PET-OMAD-S (machine-learned potential) predicts that the Sr-Mg-Sn compound SrMg₂Sn₂ (space group I4/mmm) has a volume of 27.3 Å3/atom. DFT-r2SCAN gives manganese gallium germanide (Mn₂GaGe) (space group I4mm) (remark: without LO-TO splitting) a top zone-centre optical mode of 268 cm^-1.